1. the reaction Mo(PhMe)2* → Mo(cyclo[C(CH2)CHCHCHCHCH])(PhMe)* + H* on Mo(110) precovered with 9.1 O per nm², 1.75 nm² cell: r²SCAN+rVV10//rev-vdW-DF2 (remark: the same calculation in rev-vdW-DF2 missed its lab check on clean surfaces' barriers; the barrier may be too high, as the path starts above the reactants' lowest state; the layer rearranges into a higher form than its reference, and a lower one may exist; any barrier to entering the layer is left out) apparent activation barrier, referenced to the gas-phase reactant -0.65 eV